{"compound": "tetragonal Ag2CuPTe4", "space_group": "I-4", "system": "palladium at the silver position (site 2 of 2), substitution level 1/8", "method": "PET-OMat-S (machine-learned potential)", "substitutional energy [eV]": -0.05}
{"compound": "BaCuAlSi2", "space_group": "I-4m2", "system": "Sn substituting for Si, 1 in 10", "method": "SevenNet-0 (machine-learned potential)", "substitutional energy [eV]": -0.07}
{"compound": "hexagonal Ni2Si3 (nickel silicide)", "space_group": "P6_3/mmc", "system": "platinum at the nickel position, substitution level 1/12", "method": "r2SCAN+rVV10", "substitutional energy [eV]": -0.23}
{"compound": "monoclinic TiPt3S3Se5", "space_group": "Cm", "system": "bismuth at the selenium position (site 5 of 5), substitution level 1/10", "method": "r2SCAN+D3(BJ)-ATM", "substitutional energy [eV]": 0.87}
{"compound": "orthorhombic ordered AuBr0.5I0.5", "space_group": "Cmme", "system": "zinc at the gold position (6-fold site), substitution level 1/16", "method": "r2SCAN+rVV10", "remark": "doubtful", "substitutional energy [eV]": 0.14}
{"compound": "orthorhombic ordered In0.75Al0.25P0.5As0.5", "space_group": "Amm2", "system": "gallium at the indium position (site 2 of 2), substitution level 1/12", "method": "vdW-DF3-opt2", "remark": "doubtful: it includes the strain energy of another functional's geometry", "substitutional energy [eV]": -0.35}
{"compound": "AlB4N3P2", "space_group": "Imm2", "system": "Ge substituting for P, 1 in 10", "method": "hybrid DFT (HSE06)", "remark": "doubtful: it includes the strain energy of another functional's geometry", "substitutional energy [eV]": 3.87}
{"compound": "tetragonal Ta-Rh compound Ta5Rh", "space_group": "P4/mmm", "system": "manganese at the tantalum position (site 2 of 3), substitution level 1/20", "method": "AM05", "remark": "doubtful: it includes the strain energy of another functional's geometry", "substitutional energy [eV]": 0.83}
{"compound": "Mg2PdGa3", "space_group": "P63/mmc", "system": "Al substituting for Ga, 1 in 18", "method": "SevenNet-l3i5 (machine-learned potential)", "substitutional energy [eV]": -0.15}
{"compound": "rhombohedral ordered In0.25Al0.75P", "space_group": "R3m", "system": "thallium at the indium position, substitution level 1/4", "method": "DFT-LDA", "remark": "doubtful: it includes the strain energy of another functional's geometry", "substitutional energy [eV]": 0.95}
{"compound": "orthorhombic Pb3Zr2TiO9 (lead zirconium titanium oxide)", "space_group": "Amm2", "system": "antimony at the zirconium position, substitution level 1/4", "method": "hybrid DFT (HSE06)", "substitutional energy [eV]": 8.08}
{"compound": "TaNb4Si3", "space_group": "C2/c", "system": "In substituting for Si (next to 8 Nb and 2 Si), 1 in 12", "method": "PET-MAD-S 1.6 (machine-learned potential)", "substitutional energy [eV]": 2.55}
{"compound": "In5GaAs5Sb", "space_group": "Cm", "system": "Te substituting for As (site 1 of 5), 1 in 15", "method": "hybrid DFT (HSE06)", "remark": "doubtful", "substitutional energy [eV]": 0.80}
{"compound": "cubic Mg-Cu-Bi compound MgCu4Bi", "space_group": "F-43m", "system": "tin at the bismuth position, substitution level 1/4", "method": "SG4", "remark": "doubtful", "substitutional energy [eV]": -0.74}
{"compound": "monoclinic ordered NbAs0.5P0.5", "space_group": "C2", "system": "titanium at the niobium position (site 3 of 5), substitution level 1/16", "method": "DFT (PBEsol)", "remark": "doubtful", "substitutional energy [eV]": 0.01}
{"compound": "monoclinic Zr3CoSi3 (zirconium cobalt silicide)", "space_group": "C2/m", "system": "molybdenum at the zirconium position (7-fold site), substitution level 1/18", "method": "DFT (r2SCAN)", "substitutional energy [eV]": 1.91}
{"compound": "La2Y2Zr3O12", "space_group": "R-3", "system": "Sc substituting for La, 1 in 4", "method": "DFT (PBEsol)", "substitutional energy [eV]": 0.39}
{"compound": "γ-molybdenum monocarbide", "space_group": "P-6m2", "system": "calcium at the molybdenum position, substitution level 1/18", "method": "rVV10", "remark": "doubtful: it includes the strain energy of another functional's geometry", "substitutional energy [eV]": 4.49}
{"compound": "triclinic Hg2Mo2O7 (mercury molybdenum oxide)", "space_group": "P-1", "system": "tantalum at the molybdenum position (site 1 of 2), substitution level 1/8", "method": "DFT (r2SCAN)", "substitutional energy [eV]": -1.02}
{"compound": "hexagonal ordered TaAs0.4P0.6", "space_group": "P-6m2", "system": "boron at the phosphorus position (site 2 of 2), substitution level 1/9", "method": "GAM", "remark": "doubtful: it includes the strain energy of another functional's geometry", "substitutional energy [eV]": 2.00}
{"compound": "orthorhombic ScCuZrSe4 (scandium copper zirconium selenide)", "space_group": "Imma", "system": "strontium at the scandium position, substitution level 1/4", "method": "DFT (PBEsol)", "substitutional energy [eV]": 1.21}
{"compound": "monoclinic NaO4I", "space_group": "C2/c", "system": "magnesium at the sodium position, substitution level 1/4", "method": "DFT-LDA", "remark": "doubtful: it includes the strain energy of another functional's geometry", "substitutional energy [eV]": -2.06}
{"compound": "Mg2SnZnO4", "space_group": "Pmm2", "system": "Al substituting for Zn, 1 in 4", "method": "DFT-LDA", "remark": "doubtful: it includes the strain energy of another functional's geometry", "substitutional energy [eV]": -2.24}
{"compound": "c-zirconium(IV) nitride", "space_group": "I-43d", "system": "tin at the zirconium position, substitution level 1/12", "method": "r2SCAN+rVV10+SOC", "substitutional energy [eV]": 5.77}